A surface Rh atom (bonded to 9 Rh, and to N of the adsorbate; 0.1 Å above the adsorbate-free surface's top heavy atom) beside intact adsorbed tBuNH2 on clean Rh(111) (coverage 1.01 per nm²) was studied in r2SCAN on r2SCAN+rVV10 geometries, where its Bader charge on Rh in the ground state equals 0.10 e and its final-state Bader charge of Rh, including the core-hole charge equals -0.02 e. A Rh substitutional on Al (Rh_Al) in Al3Ti [I4/mmm, #139] (the lowest of the inequivalent sites) was studied in DFT-r2SCAN, where its q_Bader(Rh) equals -2.66 e, its local magnetic moment on Rh equals 0 μB, its defect relaxation volume equals -2.0 Å^3, its nearest Rh–Al separation equals 2.66 Å and its nearest Rh–Ti separation equals 2.85 Å. an added Rh atom in a-Zr2Al2O7 (charge 0, mean over cells) was studied in DFT-r2SCAN (remark: a learned potential made the glass), where its Bader charge of Rh at the start of migration equals 0.22 e, its net magnetic moment (spin) before the hop equals 1 μB, its nearest-neighbour distance of Rh in the initial state of migration equals 2.11 Å and its initial-state strain energy of the glass matrix for migration equals 1.19 eV. Vacancy-mediated migration of Rh in MoSi2 [I4/mmm, #139] (on Mo's site, paired with a vacancy of Mo) was studied in DFT-r2SCAN, where its Bader charge of Rh in the lowest-energy configuration equals -0.76 e, its Rh magnetic moment in the lowest-energy configuration equals 0 μB, its relaxation volume Ω_rel of the lowest-energy state equals -4.0 Å^3, its minimum Rh-Si distance in the ground state equals 2.60 Å and its minimum Rh-Mo distance in the ground state equals 3.16 Å. Within DFT-r2SCAN, interstitial Rh in TiSi [Pnma] is found to have a q_Bader(Rh) of -1.52 e, a local magnetic moment on Rh of 0 μB, a defect relaxation volume of 22.6 Å^3, a nearest Rh–Si separation of 2.33 Å and a nearest Rh–Ti separation of 2.34 Å. Within DFT-r2SCAN, an added Rh atom in a-GeO2 (charge +1, mean over cells) (remark: a learned potential made the glass) is found to have a Bader charge of Rh at the transition state of migration of 0.69 e, a transition-state total magnetic moment for migration of 1 μB, a d_NN(Rh) at the migration transition state of 2.12 Å and a strain energy of the glass at the transition state of migration of 0.85 eV.